LAK predicts that MoPt2Si3 [Pmc21] (r2SCAN-optimized geometry with lattice parameters a < c < b) has a ρ₀λ product along a (constant mean free path approximation) of 20.8 ×10⁻¹⁶ Ω m², a ρλ along the b axis at constant λ of 49.9 ×10⁻¹⁶ Ω m², a ρ₀λ product along c (constant mean free path approximation) of 18.7 ×10⁻¹⁶ Ω m² and a ρλ product (constant mean free path, from the direction-averaged conductivity) of 24.7 ×10⁻¹⁶ Ω m².